| crystal | symmetry | system | method | remark | magnetization M [μB per atom] |
|---|---|---|---|---|---|
| Co2B (dicobalt boride) | I4/mcm, tetragonal | (100) slab, film thickness 9.8 Å | HISS | - | 1.00 |
| FeCuPd8Pt | Cm, monoclinic | - | r²SCAN | - | 0.54 |
| CoPtPdNi | I-4m2, tetragonal | (100) slab, film thickness 5.6 Å | SOGGA | - | 0.92 |
| BaFeN3 | C2/m | - | HSE06 | - | 0.20 |
| Fe (iron) | P6/mmm, hexagonal | (10-10) slab, film thickness 4.5 Å | PBEsol+SOC | - | 2.61 |
| VRu3Si2 | P4/mmm, tetragonal | (110) slab, film thickness 8.2 Å | r²SCAN | - | 0.05 |
| VCrIrSi | F-43m | (110) surface, 6.2 Å film | PBEsol | doubtful | 0.39 |
| Ti2Pt3Zn | C2/m, monoclinic | - | WC | - | 0.10 |